SmMgTl [P-62m, No. 189] was studied in DFT-PBE, where its heat of formation equals -0.36 eV per atom. aluminium orthoborate (AlBO3) [R-3, No. 148] was studied in DFT-HSE06, where its calculated minimum direct band gap equals 7.32 eV.